Simulation summary

crystal & symmetry & case & method & V/N [Å³/atom] \\
\hline
Li₂CuBi & Fm3̄m & - & DFT-LDA & 16 \\
ordered Cd₀.₅Zn₀.₅Te & P3m1 & - & GGA-PBE & 33 \\
RuNiSi₄ & P4/mmm & - & DFT-LDA & 14 \\
2H-SnS₂ & - & (0001) biaxial strain, ε = +1% & PBE+D3(BJ) & 23 \\